DFT results

| formula | system | theory | remark | result |
|---|---|---|---|---|
| polar o-ZrO2 with 3.12% of the cations replaced by Ba and 1.56% of the O sites left vacant as compensation | zero stress, single Zr31BaO63 SQS cell, homogeneous polarization switching with polar and spacer layers interchanged | LDA | the same calculation in r2SCAN+rVV10 missed its lab check; real films switch at far lower fields | Ec (intrinsic, max. path slope, forward) 8.7 MV/cm; backward intrinsic coercive field (maximum-slope estimate from the switching path) 6.3 MV/cm |
| gas-phase reaction SnMe(NMe2)3 → SnHMe(NMe2)2 + MeN=CH2 | - | ωB97M-V//PBE0-D3(BJ) | not checked against measurements | enthalpy of reaction at 298 K 99.7 kJ mol⁻¹; ΔGr at 298 K and 1 bar 47 kJ mol⁻¹; ΔGr at 500 K and 1 bar 8 kJ mol⁻¹; ΔGr at 700 K and 1 bar -29 kJ mol⁻¹ |
| bare Cu2O(111) | ordered monolayer of the carboxylic acid C13H10O2 (R-COOH → RCOO* + H*, R = biphenyl-4-yl, H* on a surface anion), 3.23 molecules per nm², 1 per cell | rev-vdW-DF2 | a non-stoichiometric surface may be more stable; protons moved, so the layer isn't quite the equation's product; includes a rearrangement of the surface | mean count of surface attachment bonds 1 per molecule; d(O_mol–Cu_surf) 1.87 Å |
| elementary step BF3* + * → BF2* + F* on Mo(110) | - | rev-vdW-DF2 | this method missed its lab check | forward activation barrier from the adsorbed reactant 0.37 eV; ETS relative to the gas-phase reactant -0.27 eV |
| AlN(0001) with 0.75 ML OH and 0.25 ML H2O on the top-layer Al atoms | band of the O-H stretch of OH bonded to Al (2 modes per cell), simulation cell of 1.0 nm² | r2SCAN+rVV10 | the slab has an unscreened polarization field; noisy force constants | intensity-weighted centroid of the harmonic frequencies 3784 1/cm; anharmonic frequency (Morse estimate) 3596 1/cm; harmonic freq. (deuterated, H → D) 2754 1/cm |
| gas-phase H + TiF4 abstraction product complex before dissociation into TiF3 and HF | 2S+1 = 2 | ωB97X-D3(BJ) | - | S_rel (298 K, 1 bar, separated reactants as zero) -68.8 J/(mol K); additional inter-reactant F–H bond distance 1.37 Å; Mayer bond order (MBO) of the additional F–H bond linking the reactants 0.25; net Hirshfeld charge on the first reactant moiety -0.18 e; net unpaired spin population on the atoms from the first reactant 0.99 |
| α-SiO2(0001) (quartz) bearing 9.7 geminal Si-OH groups per nm² | ordered monolayer of the aminosilane C8H21NSi (O-H* + R-SiMe2(NMe2) → O-SiMe2R* + HNMe2, R = butyl), 2.44 molecules/nm², 2 per cell | BEEF-vdW on rev-vdW-DF2 geometries | this kind of calculation missed its lab check; such changes were mostly too negative | coating-induced work function change Δφ from the vacuum level shift under flat-band conditions -0.95 eV |
| magnesium- and titanium-codoped wurtzite AlN, with 16.7% and 16.7% of cation sites occupied, respectively | (0001) layer biaxially strained by 0%, one Al32Mg8Ti8N48 quasirandom cell, no configurational averaging | r2SCAN+rVV10 | - | mass per unit volume 3.324 g/cm3; effective polar-mode frequency perpendicular to the c-axis 627 1/cm; effective polar phonon frequency (∥ c) 549 1/cm |